Formula	Symmetry	Case	Functional	Result	observed
Sc2Hf4Ta2C7	#166	-	r2SCAN meta-GGA	shear modulus 127 GPa; elastic modulus (E) 314 GPa	-
TaW3N6	Pmn21	-	r2SCAN meta-GGA	net magnetization 0.00 μ_B/atom	-
LiCaLaWO6	#4	-	r2SCAN meta-GGA	net magnetization 0.00 μ_B/atom	-
Cu2Se	#2	-	HSE06 hybrid DFT	computed energy gap 0.72 eV	Cu2Se (cubic, Fm-3m): band gap = 1.4 eV (indirect)
PaPt	#221	-	r2SCAN meta-GGA	formation enthalpy -0.74 eV/atom	-
Ti4Sn14IrSbO40	P-1	-	r2SCANh	formation enthalpy -2.08 eV/atom	-
Hg7SnP4Br6	#198	-	HSE06 hybrid DFT	computed min. direct gap 2.75 eV; computed fundamental gap including spin–orbit effects 2.69 eV	-
Pb2MgCl6	#147	-	r2SCAN+rVV10	density ρ 4.94 g/cc; formation energy ΔEcp relative to the most competing phases 39 meV atom⁻¹; cohesion energy 3.45 eV/atom	-
VO2	#15	-	r2SCAN+U	shear modulus 58 GPa; elastic modulus (E) 147 GPa	-
Zn4GaAl5S12	P1	-	r2SCAN meta-GGA	mean atomic volume 21.6 Å^3/atom	-
Ni29Ir2O32	#166	-	r2SCAN+U	net magnetization 0.03 μ_B/atom	-
LiGeSeS	#12	-	HSE06 hybrid DFT	computed energy gap 1.65 eV	-
Gd3MgHO5	#36	(0 2 1) face	r2SCAN meta-GGA	specific surface energy 1.22 J/m2	-
MnCoNiGe	#216	neutral Co vacancy, under cobalt-rich conditions	r2SCAN meta-GGA	formation energy E_f -0.10 eV	-
ZnIn2Se2S2	#216	(1 0 0) face	r2SCAN meta-GGA	specific surface energy 0.36 J/m2	-
ScHf4Ir2Cu3Sn2Ge3	#5	-	r2SCAN meta-GGA	net magnetization 0.00 μ_B/atom	-